* BaYMnS4 (space group P-1): r2SCAN V/N 24 Å^3/atom
* C6H2Cl3I (space group P21/c): r2SCAN+rVV10 formation energy per atom 0.0 eV atom⁻¹
* triclinic MnAm(SeO3)2Cl (space group P-1): r2SCAN+U Mn 3d electron count per atom (filled states) 5.1, VBM-referenced center of mass of the occupied Mn 3d partial DOS -3.01 eV, Am 6d electron count per atom (filled states) 1.1, VBM-referenced center of mass of the occupied Am 6d partial DOS -4.55 eV, Am 5f electron count per atom (filled states) 6.2, VBM-referenced center of mass of the occupied Am 5f partial DOS -0.56 eV
* orthorhombic Mg6Bi3Sb (space group Cmc2_1): r2SCAN shifted to the HSE06 gap + spin-orbit coupling refractive index in the long-wavelength limit 3.73, ε_inf 13.9, refractive index at a wavelength of 589 nm 4.26, double refraction at long wavelengths 0.205, birefringence at a wavelength of 589 nm 0.131, lowest photon energy with direct absorption coefficient α_dir ≥ 1 μm⁻¹ 0.40 eV
* CaAg (space group Cmcm): r2SCAN intensity reflection coefficient at 450 nm 67 %, intensity reflection coefficient at 550 nm 70 %, intensity reflection coefficient at 633 nm 71 %, intensity reflection coefficient at 650 nm 71 %
* orthorhombic K5(PO4)F2 (space group Amm2): r2SCAN b-axis electron effective mass 0.59 m_0, electron effective mass along the c axis 0.63 m_0, electron effective mass me* along the a direction 0.66 m_0
* ZnVF6 (space group C2/m): HSE06 maximum absolute site-projected moment within V spheres 0.78 μ_B
* tetragonal Y2PtSi2 (space group P4/mbm): r2SCAN small-sphere absorption in water over the 400–700 nm range 11 μm²/μm³, small-sphere absorption in water over the 700–1350 nm range 3.6 μm²/μm³
* tetragonal CuMn2GeS4 (space group I-42m): r2SCAN Ge 4p electron count per atom (filled states) 2.0, S 3p electron count per atom (filled states) 4.9, S 3p-band center vs. EF (occupied states) -4.48 eV
* monoclinic V2O(BO3) (space group P2_1/c): r2SCAN+U largest sphere-integrated spin magnetisation 1.88 μ_B, energy of the lowest competing magnetic order relative to the lowest altermagnetic order -12 meV per magnetic atom
* tetragonal Ti3Au4Sn4 (space group I-42m): r2SCAN K/μ 2.94, longitudinal speed of sound 4.05 km/s, shear wave velocity 1.96 km/s, Debye velocity 2.20 km/s, characteristic Debye temperature Θ 232 K, κ_min 0.56 W/(m·K)
* LaCu2Zn (space group Pnma): r2SCAN unscreened intraband plasma energy 3.88 eV, smallest principal Drude plasma energy ħω_p 2.91 eV, energy of the lowest plasmon mode 12.31 eV, Q_LSP (−ε′/ε″) at 633 nm 0.21, solar absorptance αs (opaque) 37 %, luminous transmittance T_lum for a 10 nm thin film 24 %